Simulation summary

the study of doping limits (r²SCAN+rVV10, against HSE06's band edges) gives 2H β-gallium selenide a lowest Fermi level attainable by p-type doping, referenced to the VBM of -0.80 eV.

the study of doping limits (r²SCAN, against HSE06's band edges) predicts that Ag₂BeSiTe₄ in I-4 has a lowest Fermi level attainable by p-type doping, referenced to the VBM of -0.12 eV and an n-type doping limit (E_CBM − EF) of 0.96 eV.

the study of doping limits (r²SCAN+rVV10, against HSE06's band edges) gives RbCuO in I4/mmm a lowest Fermi level attainable by p-type doping, referenced to the VBM of -0.69 eV and an n-type doping limit (E_CBM − EF) of -0.14 eV.